Calculated properties

Within vdW-DF3-opt2, La2SbCl2 (R-3m) is found to have a density ρ of 5.00 g/cm³ and a density of states at the Fermi level of 0.464 per eV per atom.

CdO7P2Zn (C2) was studied in r2SCAN meta-GGA, where its density ρ equals 4.64 g/cm³, its E_hull (compound itself excluded from the hull) equals 9 meV atom⁻¹ and its cohesive energy equals 4.80 eV per atom.

Within r2SCAN meta-GGA, AsSeTh (P4/nmm) is found to have a density ρ of 8.74 g/cm³, an E_hull (compound itself excluded from the hull) of 13 meV atom⁻¹, a cohesive energy of 5.42 eV per atom and a density of states at the Fermi level of 0.32 per eV per atom.

Within r2SCAN meta-GGA, Ni12Si3Ti (Im-3m) is found to have a density ρ of 8.16 g/cm³, an E_hull (compound itself excluded from the hull) of 17 meV atom⁻¹, a cohesive energy of 5.09 eV per atom and a density of states at the Fermi level of 0.42 per eV per atom.

Within r2SCAN+rVV10, half-Heusler GeInLi (F-43m) is found to have a density ρ of 5.18 g/cm³, an E_hull (compound itself excluded from the hull) of -86 meV atom⁻¹ and a cohesive energy of 3.09 eV per atom.

Within r2SCAN meta-GGA, OPoTh (P4/nmm) is found to have a density ρ of 9.70 g/cm³, an E_hull (compound itself excluded from the hull) of -94 meV atom⁻¹ and a cohesive energy of 6.37 eV per atom.

Within r2SCAN meta-GGA, Co2O4Zn (Fd-3m) is found to have a density ρ of 6.27 g/cm³, an E_hull (compound itself excluded from the hull) of -73 meV atom⁻¹ and a cohesive energy of 4.68 eV per atom.

Within r2SCAN+D4, ClO2SbZn (Cmcm) is found to have a density ρ of 3.97 g/cm³.

Within DFT (PBEsol), CeO6Th2 (P-3m1) is found to have a density ρ of 9.28 g/cm³.

Within r2SCAN meta-GGA, H18Mg8Os3Sn (Pm-3m) is found to have a density ρ of 5.09 g/cm³, an E_hull (compound itself excluded from the hull) of 3 meV atom⁻¹ and a cohesive energy of 3.16 eV per atom.

Ba2CeNiO6 (Fm-3m) was studied in r2SCAN+U, where its density ρ equals 6.81 g/cm³ and its E_hull (compound itself excluded from the hull) equals 46 meV atom⁻¹.

LiPN2 (Pna21) was studied in r2SCAN meta-GGA, where its density ρ equals 2.94 g/cm³, its E_hull (compound itself excluded from the hull) equals -212 meV atom⁻¹ and its cohesive energy equals 4.60 eV per atom.

Cl9Cs3Er2 (R-3c) was studied in r2SCAN+rVV10, where its density ρ equals 4.06 g/cm³ and its E_hull (compound itself excluded from the hull) equals -9 meV atom⁻¹.

AgCl4CuZn (Pc) was studied in DFT (PBEsol), where its density ρ equals 3.84 g/cm³.

Within r2SCAN+D4, half-Heusler HfIrSb (F-43m) is found to have a density ρ of 13.18 g/cm³ and an E_hull (compound itself excluded from the hull) of -282 meV atom⁻¹.

YCBr (C2/m) was studied in r2SCAN+rVV10, where its density ρ equals 4.67 g/cm³, its E_hull (compound itself excluded from the hull) equals -9 meV atom⁻¹, its cohesive energy equals 5.82 eV per atom and its density of states at the Fermi level equals 0.24 per eV per atom.